Calculated properties

HSE06 hybrid DFT run on monoclinic Al5NAs4 in Cm finished: computed E_g (direct) = 1.333 eV
HSEsol run on monoclinic Ga4SiO8 in C2/m finished: computed E_g (direct) = 4.525 eV
HISS+SOC run on monoclinic CaLaAgTe3(010) surface in P21/m, 10.8 Å thick film finished: computed E_g (direct) = 1.447 eV
HSEsol run on SrSeO4 in Cmcm, (001) surface, 11.3 Å film finished: computed E_g (direct) = 6.225 eV
HISS+SOC run on orthorhombic RbTlAu2I4(001) surface in I222, 4.3 Å thick film finished: computed E_g (direct) = 3.914 eV
HSE06 hybrid DFT run on In2GaAs3 in Cmc21, (100) surface, 4.1 Å film finished: computed E_g (direct) = 2.746 eV
WC run on tetragonal Rb2AgAuH6(100) surface in I4/mmm, 5.8 Å thick film finished: computed E_g (direct) = 3.233 eV
vdW-DF-C09 run on monoclinic ZnSnPSb(010) surface in Cc, 4.2 Å thick film finished: computed E_g (direct) = 1.008 eV
HSE06 hybrid DFT run on rhombohedral Mg2Cd3Se3Te2 in R3m finished: computed E_g (direct) = 1.238 eV
r2SCAN meta-GGA run on Sc2CrH6 in Fm-3m, (111) surface, 15.0 Å film finished: computed E_g (direct) = 0.913 eV
HSE06 hybrid DFT run on orthorhombic Pb4S3Se(100) surface in Pmmn, 4.2 Å thick film finished: computed E_g (direct) = 2.340 eV
HISS run on monoclinic Pb3CdSnTe5(010) surface in Cm, 6.7 Å thick film finished: computed E_g (direct) = 0.946 eV